Within a mean-field microkinetic model on rev-vdW-DF2 (worse than guessing on published processes), thermal Ir ALD (precursor: Ir(C2H4)2(acac), reactant: CH3CH(CH3)OH, substrate: Ir(111)) (doses: 10 Pa for 2 s then 100 Pa for 10 s, with 5 s purges, acac: acetylacetonate) (remark: this model missed its lab check; the model has no sink for the precursor's carbon, so any that stays limits growth; unlimited, CVD-like growth from an endless supply of gas, with solid C favoured) is found to have a net Ir growth per cycle (400 °C) of 0.62 atoms/nm².
IrSi deposition on the Si-terminated (011) face of IrSi (indexed with b < a < c) by thermal ALD with successive exposures to IrCl3 and SiH3N(CH3)2 (doses: 10 Pa for 2 s then 100 Pa for 10 s, with 5 s purges) was studied in a mean-field microkinetic model on rev-vdW-DF2 (worse than guessing on published processes) (remark: this model missed its lab check; growth from the precursor alone may be false; some by-products' volatility is assumed; saturation is unsure, as dense layers rebuild the surface; unlimited, CVD-like growth from an endless supply of gas, off the film's composition, with solid C favoured; growth may be false, as a reactant would probably just condense), where its net Ir growth per cycle (300 °C) equals 160 atoms/nm², its net Si growth per cycle (300 °C) equals 260 atoms/nm², its net Ir growth per cycle (400 °C) equals 3200 atoms/nm² and its net Si growth per cycle (400 °C) equals 5400 atoms/nm².